Computed values

[HSE06 on r²SCAN geometries] amorphous In-Ga-Zn-O (In:Ga:Zn = 1:4:1), Zn atom (neighbours O at 1.92, 1.94 and 1.98 Å; H at 1.79 Å; nearest metal Ga at 2.89 Å; 1.79 Å from the defect) at an O vacancy holding one H (charge -1; as H on metal; the missing O was bonded to 1 In, 1 Ga and 1 Zn; nearest metals Ga at 1.5 Å, In at 1.8 Å, Zn at 2.3 Å, In at 3.4 Å and Ga at 3.6 Å) (remark: such values missed their lab check; a learned potential made the glass; metals trap two of the electrons, and in HSE06 such forms are almost never as stable as charge +1): quadrupole coupling C_Q of ⁶⁷Zn = 33.6 MHz, field-gradient asymmetry η = 0.28
[HSE06 on r²SCAN geometries] amorphous oxide of Ga and Zn in the atomic ratio 1:2, Zn atom (bonded to 4 O; 3.10 Å from the defect) at an O vacancy holding two H (charge 0; as two H on metals; the missing O was bonded to 1 Ga and 3 Zn; nearest metals Ga at 1.8 Å, Zn at 2.1 Å, Zn at 2.2 Å, Zn at 3.1 Å and Zn at 3.2 Å) (remark: such values missed their lab check; a learned potential made the glass; includes a lasting rearrangement of the glass): quadrupole coupling C_Q of ⁶⁷Zn = -34.7 MHz
[LAK on r²SCAN geometries] amorphous oxide of In and Zn in the atomic ratio 1:5, Zn atom (bonded to 4 O; 2.41 Å from the defect) at interstitial H (charge -1; as a hydroxyl; nearest metals Zn at 2.4 Å, Zn at 2.4 Å, Zn at 2.5 Å, Zn at 2.6 Å and Zn at 2.6 Å) (remark: such values missed their lab check; a learned potential made the glass; it may ionize in a larger cell; metals trap two of the electrons, and in HSE06 such forms are almost never as stable as charge +1; includes a lasting rearrangement of the glass): quadrupole coupling C_Q of ⁶⁷Zn = -25.5 MHz
[r2SCAN meta-GGA] amorphous In-Ga-Zn-O (In:Ga:Zn = 2:3:1), Zn atom (bonded to 4 O at 1.88 to 2.19 Å), defect-free, melt-quenched sample 4 (remark: such values missed their lab check; a learned potential made the glass): quadrupole coupling C_Q of ⁶⁷Zn = 33.8 MHz, field-gradient asymmetry η = 0.84
[HSE06 on r²SCAN geometries] amorphous oxide of Ga and Zn in the atomic ratio 1:1, Zn atom (bonded to 4 O; 2.96 Å from the defect) at interstitial H (charge -1; as a hydroxyl; nearest metals Zn at 2.5 Å, Zn at 2.6 Å, Zn at 3.0 Å, Ga at 3.0 Å and Zn at 3.2 Å) (remark: such values missed their lab check; a learned potential made the glass; metals trap two of the electrons): quadrupole coupling C_Q of ⁶⁷Zn = 11.8 MHz
[LAK on r²SCAN geometries] amorphous oxide of In and Zn in the atomic ratio 1:2, Zn atom (bonded to 5 O; to 4 O without the defect; 2.23 Å from the defect) at interstitial H (charge -1; as a hydroxyl; nearest metals Zn at 2.2 Å, Zn at 2.4 Å, Zn at 2.5 Å, In at 2.7 Å and In at 2.7 Å) (remark: such values missed their lab check; a learned potential made the glass; metals trap two of the electrons, and in HSE06 such forms are almost never as stable as charge +1; includes a lasting rearrangement of the glass): quadrupole coupling C_Q of ⁶⁷Zn = 21.0 MHz
[HSE06 on r²SCAN geometries] amorphous oxide of Ga and Zn in the atomic ratio 1:5, Zn atom (bonded to 4 O at 1.91 to 2.00 Å), defect-free, melt-quenched sample 3 (remark: such values missed their lab check; a learned potential made the glass): quadrupole coupling C_Q of ⁶⁷Zn = 24.4 MHz
[LAK on r²SCAN geometries] amorphous In-Ga-Zn-O (In:Ga:Zn = 2:1:3), Zn atom (bonded to 4 O; to 5 O without the defect; 2.50 Å from the defect) at an O vacancy holding one H (charge -1; as H on metal; the missing O was bonded to 1 Ga and 3 Zn; nearest metals Ga at 1.8 Å, Zn at 1.9 Å, Zn at 2.5 Å, Zn at 2.9 Å and Zn at 3.3 Å) (remark: such values missed their lab check; a learned potential made the glass; it may ionize in a larger cell; metals trap two of the electrons, and in HSE06 such forms are almost never as stable as charge +1): quadrupole coupling C_Q of ⁶⁷Zn = -16.7 MHz
[HSE06 on r²SCAN geometries] amorphous oxide of In and Zn in the atomic ratio 1:3, Zn atom (bonded to 4 O; 3.07 Å from the defect) at an O vacancy (charge 0; the missing O was bonded to 1 In and 3 Zn; nearest metals Zn at 1.6 Å, Zn at 1.8 Å, Zn at 1.8 Å, In at 2.6 Å and Zn at 3.1 Å) (remark: such values missed their lab check; a learned potential made the glass; the sign means little, as η is near 1): quadrupole coupling C_Q of ⁶⁷Zn = 24.7 MHz
[r2SCAN meta-GGA] amorphous In-Ga-Zn oxide (In:Ga:Zn = 1:3:2), Zn atom (bonded to 4 O; 2.36 Å from the defect) at interstitial H (charge +1; as a hydroxyl; nearest metals Ga at 2.3 Å, Zn at 2.4 Å, Zn at 2.4 Å, Ga at 2.7 Å and Zn at 2.7 Å) (remark: such values missed their lab check; a learned potential made the glass): quadrupole coupling C_Q of ⁶⁷Zn = 21.0 MHz, field-gradient asymmetry η = 0.72
[HSE06 on r²SCAN geometries] amorphous In-Ga-Zn oxide (In:Ga:Zn = 1:2:1), Zn atom (with a share of the trapped electrons; neighbours O at 1.94, 2.01 and 2.02 Å; nearest metal Ga at 2.44 Å; 1.58 Å from the defect) at an O vacancy holding one H (charge -1; as H on metal; the missing O was bonded to 2 In and 1 Ga; nearest metals Zn at 1.6 Å, Ga at 1.7 Å, In at 2.3 Å, In at 2.5 Å and In at 3.7 Å) (remark: such values missed their lab check; a learned potential made the glass; metals trap two of the electrons, and in HSE06 such forms are almost never as stable as charge +1; the sign means little, as η is near 1): quadrupole coupling C_Q of ⁶⁷Zn = 19.0 MHz, field-gradient asymmetry η = 0.93
[r2SCAN meta-GGA] amorphous In-Ga-Zn-O (In:Ga:Zn = 1:3:6), Zn atom (with a share of the trapped electrons; neighbours O at 1.93, 2.04 and 2.06 Å; nearest metal Ga at 2.53 Å; 1.64 Å from the defect) at an O vacancy (charge 0; the missing O was bonded to 1 Ga and 3 Zn; nearest metals Ga at 1.6 Å, Zn at 1.6 Å, Zn at 2.1 Å, Zn at 2.4 Å and Ga at 3.4 Å) (remark: such values missed their lab check; a learned potential made the glass): quadrupole coupling C_Q of ⁶⁷Zn = 8.9 MHz, field-gradient asymmetry η = 0.78
[HSE06 on r²SCAN geometries] amorphous In-Ga-Zn-O (In:Ga:Zn = 5:1:6), Zn atom (bonded to 4 O; 3.82 Å from the defect) at an O vacancy (charge +2; the missing O was bonded to 2 In and 2 Zn; nearest metals Zn at 2.1 Å, In at 2.2 Å, In at 2.6 Å, Zn at 2.8 Å and Zn at 3.1 Å) (remark: such values missed their lab check; a learned potential made the glass): quadrupole coupling C_Q of ⁶⁷Zn = -11.2 MHz
[LAK on r²SCAN geometries] amorphous oxide of Ga and Zn in the atomic ratio 2:1, Zn atom (bonded to 4 O; to 3 O without the defect; 2.30 Å from the defect) at interstitial H (charge -1; as a hydroxyl; nearest metals Zn at 2.3 Å, Ga at 2.5 Å, Ga at 3.1 Å, Zn at 3.4 Å and Ga at 3.4 Å) (remark: such values missed their lab check; a learned potential made the glass; metals trap two of the electrons): quadrupole coupling C_Q of ⁶⁷Zn = 14.3 MHz
[r2SCAN meta-GGA] amorphous In-Ga-Zn oxide (In:Ga:Zn = 1:1:2), Zn atom (bonded to 4 O at 1.89 to 2.14 Å), defect-free, quenched sample 8 (remark: such values missed their lab check; a learned potential made the glass): quadrupole coupling C_Q of ⁶⁷Zn = 27.3 MHz, field-gradient asymmetry η = 0.44
[LAK on r²SCAN geometries] amorphous In-Ga-Zn-O (In:Ga:Zn = 3:1:2), Zn atom (bonded to 4 O; 3.72 Å from the defect) at interstitial H (charge +1; as a hydroxyl; nearest metals Zn at 2.5 Å, In at 2.5 Å, In at 2.8 Å, In at 2.9 Å and Ga at 2.9 Å) (remark: such values missed their lab check; a learned potential made the glass): quadrupole coupling C_Q of ⁶⁷Zn = 29.5 MHz